Computed values

a free-standing (111) film of 6 cation layers cut from polar orthorhombic (Pca21) ZrO2, polar axis c, 1×2 cell, with 2 × (OH⁻ added on the positive face and H⁺ added on the negative face), doped with 2 La for Zr and 1 O vacancy per 92 Å² cell, dopants in the outermost cation layer at the polarization's negative face by LDA on r²SCAN+rVV10 geometries (remark: the same calculation in r2SCAN+rVV10 missed its lab check; includes a lasting rearrangement of the host) => segregation energy E_seg relative to the centre of the film (negative if favourable) -1.458 eV per La
a free-standing (001) film of 6 cation layers cut from antipolar orthorhombic (Pbca) Hf0.5Zr0.5O2, indexed on a 10.0 × 5.2 × 5.1 Å cell, Hf and Zr in alternate planes, bare, doped with 1 La for Hf and 1 interstitial H per 53 Å² cell, dopants in the outermost cation layer by one-shot HSE06 on r²SCAN+rVV10 orbitals and geometries (remark: the same calculation in r2SCAN+rVV10 missed its lab check; includes a lasting rearrangement of the host; includes a rearrangement of a face with the dopants in the middle) => segregation energy E_seg relative to the centre of the film (negative if favourable) -2.814 eV per La